Simulation summary

formula & symmetry & theory & result \\
\hline
YAgHgCd & F-43m & DFT-r2SCAN & average net Bader charge per Y atom 1.67 e; average net Bader charge per Ag atom -0.70 e; average net Bader charge per Hg atom -0.96 e; average net Bader charge per Cd atom 0.00 e \\
Rb$_3$Ac$_3$NpSe$_8$ & R-3m & r2SCAN+rVV10 & average net Bader charge per Rb atom 0.81 e; average net Bader charge per Ac atom 2.01 e; average net Bader charge per Np atom 1.94 e; average net Bader charge per Se atom -1.30 e \\
orthorhombic FeGaO3 & Pna21 & r2SCAN+U & average net Bader charge per Fe atom 1.93 e; average net Bader charge per Ga atom 1.97 e; average net Bader charge per O atom -1.30 e \\
Ba$_2$Mn(OH)$_6$ & P2$_1$/c & r2SCAN+U & average net Bader charge per Ba atom 1.63 e; average net Bader charge per Mn atom 1.54 e; average net Bader charge per O atom -1.34 e; average net Bader charge per H atom 0.54 e \\
MnGa$_3$ & Pnma & DFT-r2SCAN & average net Bader charge per Mn atom 0.23 e; average net Bader charge per Ga atom -0.08 e \\
Zr$_2$Rh$_3$Cu$_4$ & C2/m & DFT-r2SCAN & average net Bader charge per Zr atom 1.64 e; average net Bader charge per Rh atom -0.82 e; average net Bader charge per Cu atom -0.21 e \\
C$_{26}$H$_{32}$N$_4$NiO$_4$P$_2$S$_4$ & P-1 & r2SCAN+rVV10 & average net Bader charge per S atom -0.94 e \\
La$_3$Ti$_4$O$_{12}$ & Amm2 & r2SCAN+U & average net Bader charge per La atom 2.15 e; average net Bader charge per Ti atom 2.31 e; average net Bader charge per O atom -1.31 e \\
Sc$_5$Mg$_2$Cu$_2$In & P4/mbm & DFT-r2SCAN & average net Bader charge per Sc atom 1.33 e; average net Bader charge per Mg atom 0.60 e; average net Bader charge per Cu atom -2.82 e; average net Bader charge per In atom -2.23 e \\
C$_3$H$_7$N$_5$O$_6$ & P-1 & r2SCAN+rVV10 & average net Bader charge per C atom 1.56 e; average net Bader charge per H atom 0.59 e; average net Bader charge per O atom -0.91 e; average net Bader charge per N atom -0.67 e \\
Zr5O2 & C2/c & DFT-r2SCAN & average net Bader charge per Zr atom 0.60 e; average net Bader charge per O atom -1.49 e \\
Y2Cu4AlGe3 & P-4m2 & DFT-r2SCAN & average net Bader charge per Y atom 1.72 e; average net Bader charge per Cu atom -0.65 e; average net Bader charge per Al atom 1.41 e; average net Bader charge per Ge atom -0.74 e \\
Pd$_2$CuAgAu$_4$ & P4/mmm & DFT-r2SCAN & average net Bader charge per Pd atom 0.01 e; average net Bader charge per Cu atom 0.42 e; average net Bader charge per Ag atom 0.26 e; average net Bader charge per Au atom -0.17 e \\
skutterudite BaFe$_4$Sb$_{12}$ & - & DFT-r2SCAN & average net Bader charge per Ba atom 1.20 e; average net Bader charge per Fe atom 0.02 e; average net Bader charge per Sb atom -0.11 e \\
Ce$_2$PaO$_6$ & P-3m1 & DFT-r2SCAN & average net Bader charge per Ce atom 2.31 e; average net Bader charge per Pa atom 2.98 e; average net Bader charge per O atom -1.27 e \\
Y$_2$Pd$_2$Si & C2/c & DFT-r2SCAN & average net Bader charge per Y atom 1.66 e; average net Bader charge per Pd atom -1.21 e; average net Bader charge per Si atom -0.90 e \\